Ca2Cu4GaSi3 in P-4m2 by r²SCAN -> unscreened Drude plasma energy 6.04 eV, lowest of the three principal unscreened plasma energies 5.81 eV, lowest plasmon energy 14.74 eV, plasmonic quality factor −ε1/ε2 at 633 nm 0.42, opaque-surface solar absorptance α_sol 35 %, visible transmittance T_vis at a film thickness of 10 nm 37 %
PdPTe in Pbcn by r2SCAN+rVV10 shifted to the HSE06 gap -> n∞ 3.95, ε_inf 15.6, refractive index n (λ = 589 nm) 4.92, birefringence Δn at long wavelengths 0.563, birefringence at a wavelength of 589 nm 2.168, absorption threshold for vertical transitions at α = 1 μm⁻¹ 1.28 eV